First-principles data

| Crystal | Space group | Functional | Result |
|---|---|---|---|
| Sr2AgAu4Al3 intermetallic | P-4m2 | DFT (r2SCAN) | 450 nm reflectance 68 %; 550 nm reflectance 72 %; 633 nm reflectance 76 %; 650 nm reflectance 76 % |
| tavorite-type V(PO4)F | - | r2SCAN+U | site-projected magnetic moment of V 0.82 μ_B |
| ScPt5 | P-62m | DFT (r2SCAN) | real relative permittivity (n² − k²) at 633 nm -12; imaginary permittivity ε″ at 633 nm 21 |
| Hf4TaC5 (hafnium tantalum carbide) | R-3m | DFT (r2SCAN) | G-modulus 209 GPa; Young's modulus (Y) 497 GPa; ν 0.19; density 13 g/cc; bulk modulus (K) 264 GPa; AU 0.02 |
| TlAlPo2 | I4/mcm | r2SCAN+rVV10 | electron mass m* in the basal (ab) plane 0.29 m₀; effective mass of electrons along the crystallographic c axis 0.44 m₀ |
| Na2BeSe2 (sodium beryllium selenide) | Ibam | DFT (r2SCAN) | G-modulus 18.2 GPa; Young's modulus (Y) 46.5 GPa; ν 0.27; density 3.36 g/cc; bulk modulus (K) 34.3 GPa; AU 0.34 |
| CaNi2B2 (calcium nickel boride) | C2/c | DFT (r2SCAN) | elastic stiffness constant C46 -13.7 GPa |
| C16H10ClNO2 | P-1 | r2SCAN+rVV10 | Vzz(N) -6.24 ×10²¹ V/m²; EFG asymmetry (N) 0.37; modulus of the nitrogen nuclear quadrupole coupling e²Qq/h 3.08 MHz; maximum nitrogen nuclear quadrupole resonance (NQR) frequency 2.60 MHz; Vzz(Cl) 34.4 ×10²¹ V/m²; EFG asymmetry (Cl) 0.14 |